PBEsol gives the (100) facet of LaIrAuAl5 (#44) (slab thickness = 10.3 Å) a γ_surf of 1.45 J m⁻². HSE06 predicts that ordered Zr0.75Ti0.25O2 (#8) has a TiO2–ZrO2 mixing energy (C2/m endmembers as reference) of 9.792 meV per atom. r²SCAN predicts that MgZnGeSi2O8 (#8) has a calculated Eg of 3.12 eV. PET-OMat-S (machine-learned potential) gives the (110) surface of IrCoGe2 (Fm-3m) (8.5 Å film) a γ_surf of 0.54 J m⁻². r²SCAN gives Al4In2N5As (#1) a calculated density of 4.954 g cm⁻³, a mean nearest-neighbour distance of 1.980 Å, an a of 5.465 Å, a lattice constant b of 5.747 Å, a cell length c of 5.893 Å and a mean separation ⟨d⟩ between indium and its 3 closest neighbors of 2.191 Å. PBEsol predicts that a neutral missing O atom (next to 5 Mg and 1 V) in CaMg6VO8 (#123) (32-site supercell) (remark: doubtful: the moment doesn't fit the electron count, so bands are partly filled on this k-mesh) has a net spin magnetization integrated over the cell of 5.875 μ_B and a maximum local spin moment of 2.233 μ_B. HSE06 predicts that the (100) facet of CaFePN (#129) (slab thickness = 7.3 Å) has a magnetic moment per atom of 0.38 μB per atom. HSEsol predicts that the (010) surface of SrBiO2Cl (P21/m) (8.4 Å film) has an EA of 1.94 eV. r2SCAN+rVV10 gives Cs2MnBr6 (#225) (remark: doubtful: it includes the strain energy of another functional's geometry) a ΔHf of -1.64 eV atom⁻¹. PET-OMat-S (machine-learned potential) predicts that the (11-20) surface of In2Ga2PSb3 (P3m1) (4.3 Å film) has a γ_surf of 0.32 J m⁻². r²SCAN gives NiAl6 (R-3) an average volume per atom of 14.7 Å³ per atom. r²SCAN predicts that Se substituting for O (3-fold site) in CaCuO2 (#63) (on 1 of 16 sublattice sites) has a mean distance between the dopant and its 3 nearest neighbours of 2.351 Å and a relative change in volume per atom of 14.97 %. optB88-vdW gives RuCu8Al3 (P3m1) a D(E) averaged from about 0.4 eV below to about 0.4 eV above EF of 0.376 states/eV per atom. PBEsol+SOC predicts that a sheet of Co2Te2ClBr (Pmm2) (1 layer) (remark: doubtful) has an electron work function of 6.01 eV. SevenNet-0 (machine-learned potential) gives the neutral H interstitial in Ba2SrAg6 (#162) (27 atoms per supercell, pure elements as reference) a ΔEf of -0.15 eV. MS-B86bl gives a neutral Au vacancy (next to 6 In and 3 Y) in YAuIn (P31m) (27-atom cell, from the pure elements) (remark: doubtful: it includes the strain energy of another functional's geometry) a ΔEf of 1.76 eV.